r²SCAN+rVV10 with HSE06 band edges predicts that P63mc BeO(10-10) on Fd-3m Ge(111), fit 2 has a valence-band offset (BeO minus Ge) of -4.54 eV and a conduction-band offset (BeO minus Ge) of 4.39 eV.